Simulation summary

- stibiocolumbite (NbSbO4): r²SCAN (remark: without LO-TO splitting) maximum zone-center phonon frequency (no LO-TO splitting) 899 cm⁻¹
- BaGa2O4 (barium gallate) [Ama2, #40]: r²SCAN (remark: without LO-TO splitting) maximum zone-center phonon frequency (no LO-TO splitting) 804 cm⁻¹